DFT results

According to DD-PBE0, tin at the aluminum position in monoclinic H6AlO4I in C2/c, monoclinic (on 1 of 4 sublattice sites) (remark: doubtful) has a calculated width of the largest electronic gap close to EF of 3.247 eV.
According to DFT-r2SCAN, the (010) surface of monoclinic Sr3In4Al2 in C2/m, monoclinic (film 7.3 angstroms in thickness) has a mean distance to the closest neighbouring atom of 3.010 Å, a slab thickness d between the centres of the outermost atoms of 5.143 Å and a shortest interatomic distance of 2.757 Å.
According to DFT-HSE06, the (0001) surface of rhombohedral RhPt4 in R-3m, rhombohedral (film 11.2 angstroms in thickness) has a calculated band-gap energy of 0.00 eV.
According to DFT-PBEsol, orthorhombic InTe in Pnnm, orthorhombic has an enthalpy of formation of -0.27 eV per atom. As measured, InTe (I4/mcm) has a formation enthalpy of -17.2 kcal/mol (298 K).
According to DFT-PBEsol, a neutral Cd vacancy in Mg2CdZnSe4 in P3m1 (32-atom cell) (remark: doubtful) has a net magnetic moment of the simulation cell (spin only) of 0.106 μB and a maximum atom-resolved spin moment of 0.031 μB.
At the DFT-HSE06 level, hexagonal LaCd3 in P63/mmc, hexagonal shows a N(E) within ~0.4 eV of EF of 0.549 states/eV per atom.
According to PET-MAD-S 1.6 (machine-learned potential), MoRh6Ga in P4/mmm has a polycrystalline shear modulus in the Voigt-Reuss-Hill approximation of 110.0 GPa, an isotropic Young's modulus in the Voigt–Reuss–Hill (VRH) scheme of 285.0 GPa, a single-crystal elastic constant C11 of 409.7 GPa, a single-crystal elastic constant C12 of 105.3 GPa, a single-crystal elastic constant C13 of 178.3 GPa and a single-crystal elastic constant C33 of 345.8 GPa.
At the DFT (LDA) level, tetragonal CuBO2 in I-42d, tetragonal (remark: doubtful: it includes the strain energy of another functional's geometry) shows an enthalpy of formation of -1.80 eV per atom.